DFT (PBEsol) predicts that bulk diffusion of Ga in Ru (remark: the same calculation in r2SCAN missed its lab check) has an Em(Ga_Ru–V_Ru) of 2.24 eV.
ωB97M-V/SMD//B3LYP-D4 gives the fifth transition state in the aqueous cleavage of the Si-N bond of SiF3-N(SiH3)2 (a cluster model of silicon nitride) by HF (6 further explicit waters, etchant at 1 mol/L, associative path; at this point: Si-N breaks) a Si–N(leaving group) Wiberg bond index of 0.07, a central Si atomic charge (IAO) of 2.02 e and an IAO-derived partial atomic charge on the N being displaced of -1.17 e.
r2SCAN meta-GGA gives an O atom (bonded to 1 In, 1 Ga and 2 Zn; 3.84 Å from the defect) at interstitial H (charge +1; as a hydroxyl; nearest metals In at 2.5 Å, In at 2.7 Å, In at 2.8 Å, Zn at 2.9 Å and Zn at 3.1 Å) in amorphous In-Ga-Zn-O (In:Ga:Zn = 2:1:3) (remark: such values missed their lab check; a learned potential made the glass; the sign means little, as η is near 1) a C_Q (e²qQ/h) of ¹⁷O of -2.67 MHz and an electric-field-gradient (EFG) asymmetry η of 0.94.
DD-r²SCAN gives a defect pair of a substitutional Ga impurity at the In site and a substitutional C impurity at the O site (Ga_In–C_O) in bixbyite indium(III) oxide (space group Ia-3, #206) (lowest-energy configuration for each charge state) (remark: not checked against measurements) a lowest principal value of the force dipole tensor at defect charge q = +4, Fermi level at the top of the valence band (positive when it dilates the crystal) of 13.1 eV, an intermediate principal double-force moment of the defect (elastic dipole, positive = expansive), charge +4, Fermi level at the top of the valence band of 17.0 eV and a highest principal component of the elastic dipole tensor, P_max (charge state +4, Fermi level at the valence band maximum, positive for expansion of the host) of 26.6 eV.